Calculated properties

La$_2$PrScSe$_6$ (P2$_1$/c, No. 14), non-spin-polarized
functional: r2SCAN
remark: 4f levels left out
theoretical direct gap E$_g$^dir: 1.89 eV

AlSnTaO$_6$ (P321, No. 150)
functional: r2SCAN+rVV10
theoretical direct gap E$_g$^dir: 3.80 eV

InO (indium monoxide) (I4/mmm, No. 139)
functional: r2SCAN+U
theoretical direct gap E$_g$^dir: 1.07 eV

AlPO$_4$ (aluminium phosphate) (P$\bar{4}$n2, No. 118)
functional: HSE06
theoretical direct gap E$_g$^dir: 7.62 eV